Computed values

formula; space group; case; functional; remark; result
an isolated pair of neutral Kr and Lu atoms; -; lowest electronic state found, head-on collision, by centre-of-mass energy; scalar-relativistic PBE0; not checked against measurements; "apsis of the collision at 1 eV 2.520 angstrom; apsis of the collision at 3 eV 2.174 angstrom; apsis of the collision at 10 eV 1.819 angstrom; apsis of the collision at 30 eV 1.508 angstrom; apsis of the collision at 100 eV 1.186 angstrom; apsis of the collision at 300 eV 0.922 angstrom"
F_O in amorphous In-Ga-Zn-O (In:Ga:Zn = 3:1:2); -; at an O site originally bonded to Ga at 1.85 Å, Zn at 2.02 Å, Zn at 2.05 Å, In at 2.11 Å; HSE06 (relaxed in HSE06); "a learned potential made the glass; not checked against measurements; one site in one model; the ion has left its site, so it's more like an interstitial near a neutral vacancy; includes a lasting rearrangement of the glass"; (+1/-1) charge transition level below the CBM -0.74 eV
GaP; F-43m; Sn on Ga's site at the coherent twin boundary on (111), a rotation twin, charge +1; r2SCAN (VASP); "not checked against measurements; uncertain by about 0.005 eV from the potential step across the fault"; dopant segregation energy at the site closest to the fault plane, taken from the side of the polar fault with the lower dopant energy, negative values meaning segregation is favored -0.025 eV
glassy Ga₂O₃; -; "O atom (neighbours Ga at 1.87 Å (which has 5 O), Ga at 1.89 Å (5 O), Ga at 1.93 Å (3 O); 2.9 Å from the defect) at an O vacancy (charge +1; the missing O was bonded to 3 Ga; nearest metals Ga at 1.6 Å, Ga at 2.8 Å, Ga at 2.9 Å, Ga at 3.2 Å and Ga at 3.3 Å)"; r2SCAN; "not checked against measurements; a learned potential made the glass; this form is never the stable one in HSE06"; "¹⁷O isotropic hfcc -38.7 MHz; principal ¹⁷O hyperfine coupling constant of smallest magnitude -27.9 MHz; intermediate-magnitude principal component of the oxygen-17 hyperfine interaction -28.2 MHz; largest-magnitude ¹⁷O A-tensor principal component -60.1 MHz"
loss of one H atom from adsorbed CH₃CHC to the surface, forming CH₂CHC* and H*, on Al-terminated RuAl(100); -; -; r2SCAN+rVV10//rev-vdW-DF2; not checked against measurements; surface reaction energy ΔE, each adsorbate in its own cell 0.15 eV
interstitial N at the asymmetric 52.2° grain boundary (3 -4 0)/(2 -11 10) (Σ75) in bcc Mo; -; site ranked 2 of 147 from the most stable by a learned potential, 0.67 solute atoms per nm²; r2SCAN + Landauer transport; this method missed its lab check on pure metals' clean boundaries; "change in specific resistance relative to the clean grain boundary 0.024 fΩ m²; resistance-area product 0.968 fΩ m²; mean reflection coefficient for electrons arriving from the (3 4̄ 0) grain 53.6 %; mean reflection coefficient for electrons arriving from the (2 1̄1 10) grain 52.9 %; Landauer conductance per unit area 0.5502 ×10¹⁵ S/m²"
Al/1H-WSe₂ monolayer with one upper-face Se monovacancy (one Al atom, no substrate); -; -; RPBE on r2SCAN+rVV10 geometries; the same calculation in r2SCAN+rVV10 missed its lab check; "binding energy at the most stable site, relative to the free atom (positive = bound) 1.96 eV; relative energy of the permeation transition state (reference: isolated atom) 1.28 eV; energy of the most strongly bound site measured from the adatom state on the pristine sheet -1.58 eV; energy at the through-sheet saddle point with respect to an adatom on the defect-free sheet 1.66 eV"
bare Ru(0001) surface; -; "reaction [C3H7O]* + HfCl4 → Cl* + [C3H7O]HfCl3* at a full inhibitor layer of isopropanol (bound by iPrOH → C3H7O* + ½ H2; 3.8 per nm²), less one molecule per cell,, 1.57 nm² cell"; optB88-vdW//r2SCAN+rVV10; "not checked against measurements; the separated products may be too high"; reaction energy from the separated reactants to the separated products -0.36 eV
the gas-phase silylation CoCp(CO)2 + SiH4 → Co(SiH3)(CO)2 + CpH; -; -; transition-state theory with Eckart tunneling on ωB97M-V//ωB97X-D3(BJ); "not checked against measurements; needs a change of spin, so may be far slower"; "log₁₀ k∞ at 100 °C (triplet PES, k∞ in cm³ molec⁻¹ s⁻¹) -35.6; log₁₀ k∞ at 200 °C (triplet PES, k∞ in cm³ molec⁻¹ s⁻¹) -30.5; log₁₀ k∞ at 300 °C (triplet PES, k∞ in cm³ molec⁻¹ s⁻¹) -27.2; log₁₀ k∞ at 400 °C (triplet PES, k∞ in cm³ molec⁻¹ s⁻¹) -24.9"
wurtzite GaN; P6₃mc; nitrogen self-interstitial, net spin 1 μB at charge 0 and 0 μB at charge -1; HSE06; such values missed their lab check; "Franck–Condon shift dFC in charge state 0, from the geometry of charge state -1 0.72 eV; Huang–Rhys S of the final charge state 0 after a vertical transition at the geometry of charge state -1 13; effective vibrational quantum ħΩ at charge 0 along the generalized coordinate Q between charge states 0 and -1 49 meV; Franck–Condon shift dFC in charge state -1, from the geometry of charge state 0 0.72 eV; Huang–Rhys S of the final charge state -1 after a vertical transition at the geometry of charge state 0 14; effective vibrational quantum ħΩ at charge -1 along the generalized coordinate Q between charge states 0 and -1 48 meV"
Sr-Zr co-doped wurtzite AlN with 25% Sr and 25% Zr on the cation sites; -; stress-free, one quasi-random Al24Sr12Zr12N48 cell; PBEsol; the same calculation in r2SCAN+rVV10 missed its lab check; electromechanical coupling factor kt² 17.3 %
fcc Cu symmetric tilt Σ5 (310)/[001] GB with W solute; -; substituting for Cu 1.6 Å from the boundary plane, one solute atom per 0.81 nm²; r2SCAN; this method missed its lab check; E_seg vs. substitutional solute in bulk Cu (E_seg < 0: segregation favored) -0.22 eV
aqueous cleavage of the Si-O bond of Si(CH2Cl)(OH)2-OSiH3 (a cluster model of a low-k film or a silane's monolayer) by water; -; 3 further explicit waters, in pure water, associative path; PBE0-D3(BJ)/SMD//B3LYP-D4; this method missed its lab check; "activation free energy at 25 °C (largest rise from the reactants or any earlier minimum) 85.7 kJ/mol; log10 of the reaction rate per bond in 1/s from the Eyring equation for pure water at 25 °C -2.2"
isolated neutral Zn–Pb atom pair; -; lowest electronic state found, classical scattering by the repulsive part of the potential, by centre-of-mass energy; scalar-relativistic MP2; not checked against measurements; "momentum-transport cross section for collisions at 100 eV 4.80 Å²; momentum-transport cross section for collisions at 300 eV 3.13 Å²"
gaseous F3NO; -; name: trifluoramine oxide; B2GP-PLYP-D3(BJ)//ωB97X-D3(BJ); not checked against measurements; "vertical ionisation energy (VIE) 14.42 eV; adiabatic ionisation potential (AIP) for forming the cation as weakly bound fragments 12.46 eV"
fcc Ir symmetric tilt Σ5 (210)/[001] GB with Ta solute; -; most stable site, one solute atom per 0.83 nm²; r2SCAN; -; "smallest Ta-Ir spacing around the Ta solute 2.62 angstrom; Ta solute charge from Bader analysis 1.77 e; tantalum solute atomic volume from Voronoi analysis 14.5 Å^3"
the gas-phase dissociation Al(OiPr) → Al + OiPr; -; -; PBE0-D3(BJ)//ωB97X-D3(BJ); not checked against measurements; bond cleavage energy at 0 K 4.87 eV
wurtzite GaN with Sc on 41.7% of the cation sites; -; stress-free, one quasi-random Ga28Sc20N48 cell; PBEsol; not checked against measurements; stiffened longitudinal acoustic velocity along c 6.71 km/s
wurtzite AlN; P6₃mc; indium-for-aluminum substitution, neutral, 1e20 defects/cm³; PBEsol (partly with r2SCAN force constants) + T-matrix and Boltzmann transport; the same calculation in r2SCAN missed its lab check; "mean phonon-defect scattering rate τ⁻¹ at 2 THz from the mass perturbation VM alone 2.0 ns⁻¹; mean phonon-defect scattering rate τ⁻¹ at 3 THz from the mass perturbation VM alone 19 ns⁻¹; mean phonon-defect scattering rate τ⁻¹ at 4 THz from the mass perturbation VM alone 180 ns⁻¹; mean phonon-defect scattering rate τ⁻¹ at 6 THz from the mass perturbation VM alone 110 ns⁻¹; mean phonon-defect scattering rate τ⁻¹ at 8 THz from the mass perturbation VM alone 65 ns⁻¹; mean phonon-defect scattering rate τ⁻¹ at 12 THz from the mass perturbation VM alone 64 ns⁻¹"
c-Si; -; interstitial zinc (Znᵢ) diffusion, path: the lowest for long-range travel, charge 0; r2SCAN; this method missed its lab check; "lowest principal value of the migration dipole tensor, P_saddle − ⟨P_ground⟩ with the ground state averaged over its orientations (positive when it dilates the lattice) -9.2 eV; ΔP2 (ΔP1 ≤ ΔP2 ≤ ΔP3), principal values of the saddle-point elastic dipole minus the orientation-averaged ground-state dipole, positive = expansive 6.4 eV; largest principal value of the saddle-point elastic dipole tensor relative to the orientationally averaged ground-state dipole tensor (positive for lattice expansion) 6.4 eV"
beta-Si₃N₄; P6₃/m; complex formed by a germanium-for-silicon substitution and a nitrogen monovacancy, on the N site with 3 Si neighbours at a mean 1.74 Å, net spin 0 μB at charge +1 and 1 μB at charge 0, in a metastable form at charge 0; HISS; such barriers missed their lab check, and real ones can be far lower; "classical e⁻ capture barrier (CCD curve crossing, q_initial = +1) 0.95 eV; Marcus activation energy for electron capture by the defect in charge state +1 0.80 eV"
wurtzite ZnO; -; silicon-for-oxygen substitution; HSE06; the host's gap may be too narrow; "(+4/+2) charge transition level above the VBM 1.72 eV; (+4/+2) charge transition level below the CBM 0.83 eV"
a-In–Ga–Zn–O with cation ratio In:Ga:Zn = 3:1:1; -; "O atom (bonded to 3 In and 1 Ga; 2.54 Å from the defect) at an O vacancy holding one H (charge +1; as H on metal; the missing O was bonded to 3 In and 1 Ga; nearest metals Ga at 2.0 Å, In at 2.3 Å, In at 2.4 Å, In at 2.5 Å and In at 2.9 Å)"; HSE06 on r2SCAN geometries; "such values missed their lab check; a learned potential made the glass"; C_Q (e²qQ/h) of ¹⁷O -1.88 MHz
gas-phase formation of Co(CH₃O)(CO)₃ and CH₃CHCH₂ from Co(CH₂CHCH₂)(CO)₃ and CH₃OH by protonolysis; -; -; r2SCAN-D4//ωB97X-D3(BJ); the same calculation in ωB97M-V missed its lab check on activation energies; enthalpy of activation at 298 K (singlet pathway, from separated reactants) 82.5 kJ/mol